trigonal IrGe₄ in P3₁21, no. 152 by r2SCAN meta-GGA -> cell volume per atom 17.5 Å³/atom
tetragonal Pd₅ZnSb in P4/mmm, no. 123 by r2SCAN meta-GGA -> ΔH_f -0.42 eV/atom
orthorhombic V₂Cr₂Al₅ in Immm, no. 71, -1% (001) biaxial strain by optPBE-vdW -> near-Fermi-level density of states (DOS, window half-width ≈ 0.2 eV) 0.749 states/eV per atom, spin polarization around the Fermi energy -1.37 %, largest local magnetic moment (spin contribution) 1.005 μ_B
tetragonal FePt₂Zn in P4/mmm, no. 123, -1.2% (001) biaxial strain by BLYP -> magnetic moment per atom 0.85 μB/atom
B20 RuGe in P213, +1.5% uniaxial strain along [001] by DFT-LDA -> cell volume per atom 14.0 Å³/atom
rhombohedral MgTiBr₆ in R-3, no. 148 by vdW-DF3-opt1 -> orientationally averaged effective hole mass (harmonic average) 0.582 m0
monoclinic Ta₃W₂ in C2/m, no. 12 by HSE06 hybrid DFT -> calculated band gap 0.00 eV
rhombohedral SrVF₆ in R-3m, no. 166 by r2SCAN meta-GGA (remark: doubtful) -> electron effective mass m* 7.82 m0
orthorhombic Y₄BiSb₃ in Cmmm, no. 65, pressure: 2 GPa by HSE06 hybrid DFT -> near-Fermi-level density of states (DOS, window half-width ≈ 0.2 eV) 0.093 states/eV per atom
rhombohedral Ba₂IrAl in R3m, no. 160 by HSE06 hybrid DFT -> ΔH_f -0.42 eV/atom
tetragonal Cu₂SiTe₄ in I-42m, no. 121 by MACE-MPA-0 (machine-learned potential) -> cell volume per atom 28.3 Å³/atom
tetragonal C₂ZnN₂ in I-42d, no. 122 by sX-LDA -> calculated minimum vertical band gap 7.174 eV
orthorhombic NbW₃Mo in Fmm2, no. 42, uniaxial strain ∥ [010]: +1% by MACE-MPA-0 (machine-learned potential) -> strain energy 1.593 meV atom⁻¹, uniaxial normal stress (compression negative) 3.110 GPa
tetragonal CsKNa₂Mg₄Bi₄ in I4mm, no. 107 by HSE06 hybrid DFT -> calculated minimum vertical band gap 0.692 eV, orientationally averaged effective hole mass (harmonic average) 0.409 m0
Hg2Pt2Ga in C2/c by GGA-PBEsol -> cell volume per atom 18.4 Å³/atom
monoclinic HfNb₂MoC₄ in C2/m, no. 12, uniaxial strain ∥ [001]: -0.75% by HSE06 hybrid DFT -> near-Fermi-level density of states (DOS, window half-width ≈ 0.2 eV) 0.310 states/eV per atom
tetragonal Au₂CuPbSe₄ in I-42m, no. 121 by optB88-vdW (remark: doubtful: it includes the strain energy of another functional's geometry) -> ΔH_f -0.04 eV/atom
triclinic C₁₁H₁₅CuCl₂N₂O₂ in P1, no. 1, pressure: 2 GPa by mTASK (remark: doubtful) -> orientationally averaged effective hole mass (harmonic average) 3.574 m0
Cd3Be2S5 in Imm2 by DD-r²SCANH -> calculated band gap 3.34 eV
orthorhombic Ir₄CuNi₃ in Amm2, no. 38 by r2SCAN meta-GGA -> cell volume per atom 12.7 Å³/atom
K2CdSnBr6 in R3 by PET-OMAD-S (machine-learned potential) -> compression modulus 24 GPa
tetragonal Li₂CsICl₂ in I-42m, no. 121 by PET-MAD-S 1.6 (machine-learned potential) (remark: without LO-TO splitting) -> maximum zone-center phonon frequency (no LO-TO splitting) 381 1/cm
cubic CaSc₂O₄ (calcium scandate) in Fd-3m, no. 227 by GGA-PBEsol -> elastic modulus C44 74.93 GPa, ν_VRH 0.342, v_L (polycrystal) 7.761 km/s, aggregate shear-wave velocity V_S 3.803 km/s, Debye temperature Θ_D from the average sound velocity 539.3 K
trigonal TiNb₃C₂P₂ in P3m1, no. 156 by r²SCAN+rVV10+SOC -> cell volume per atom 13.3 Å³/atom
YSc2InN in P4/mmm by MACE-MPA-0 (machine-learned potential) -> elastic modulus C44 72.34 GPa, ν_VRH 0.193, v_L (polycrystal) 5.831 km/s, aggregate shear-wave velocity V_S 3.595 km/s, Debye temperature Θ_D from the average sound velocity 438.8 K
cubic VRu₃ in Pm-3m, no. 221 by vdW-DF-C09 -> near-Fermi-level density of states (DOS, window half-width ≈ 0.2 eV) 1.160 states/eV per atom, mean magnitude of the group velocity on the Fermi surface 4.478 10⁵ m/s, G_VRH 149.3 GPa, modulus of elasticity (Hill average) 385.9 GPa, elastic modulus C11 440.6 GPa, elastic modulus C12 243.6 GPa
trigonal Ag₂CrS₂F in P-3m1, no. 164, parallel spin alignment by WC+U -> magnetic moment per atom 0.50 μB/atom
Ti2Mn2Ir2GaSi in C222, spins 120° spiral by GGA-PBEsol -> near-Fermi-level density of states (DOS, window half-width ≈ 0.4 eV) 0.830 states/eV per atom, largest local magnetic moment (spin contribution) 0.000 μ_B, energy relative to the ferromagnetically initialized state 7.326 meV per Mn atom
rhombohedral Rh₄PtSi₂ in R-3m, no. 166 by GGA-PBEsol -> compression modulus 226 GPa
orthorhombic SrAg₂GeS₄ in Pmn2₁, no. 31, -1.5% (100) biaxial strain by HSE06 hybrid DFT -> unit-cell edge length a 9.270 Å, cell length b 6.555 Å, lattice constant c 6.396 Å, density 4.309 g/cm³, mean nearest-neighbour distance 2.380 Å, min. S–1NN distance 2.195 Å; vs lab value: unstrained SrAg2GeS4 (tetragonal, I-42m): density = 4.688 g/cm³ (calculated from X-ray cell)
rhombohedral Ga₈As₃Sb₅ in R3m, no. 160 by MACE-MPA-0 (machine-learned potential) -> ΔH_f -0.20 eV/atom
rhombohedral Sr₄CaTe₅ in R-3m, no. 166, in the Ba₄CaTe₅ lattice by GW (G₀W₀@HSE06) -> calculated band gap 3.13 eV